First-principles data

Task: estimate the r²SCAN+U (on a learned potential's structures, which DFT didn't relax again where its forces were small, with any size correction from that potential's own relaxations) result for γ-LiFeO₂ (I4₁/amd, tetragonal) (ion: Li, by: vacancy, directions: 1).
Answer: migration barrier for Li by vacancies 0.88 eV